DFT results

* Y3Si2 (P4/mbm): GGA-PBEsol density of states within about 0.4 eV of the Fermi energy 0.831 states/eV per atom, arithmetic mean of the Voigt and Reuss shear moduli 49.87 GPa, Hill Young's modulus EH 124.1 GPa, elastic constant C11 167.5 GPa, elastic constant C12 42.44 GPa, elastic constant C13 49.84 GPa
* monoclinic LaAlNb₂O₈ (#3): TASK (remark: doubtful) effective mass of electrons 4.41 m_0
* trigonal ScGe₂BiSe₅ (#156), Li_Ge (site 2 of 2), site fraction 1/8: LAK density of states within about 0.4 eV of the Fermi energy 0.116 states/eV per atom
* tetragonal FeNbGe₂ (#129), Mo_Nb, site fraction 1/8: GGA-PBEsol density of states within about 0.4 eV of the Fermi energy 0.638 states/eV per atom, DOS spin polarization near EF -32.11 %, net spin magnetic moment per cell 20.79 Bohr magnetons, largest local magnetic moment (spin contribution) 2.456 Bohr magnetons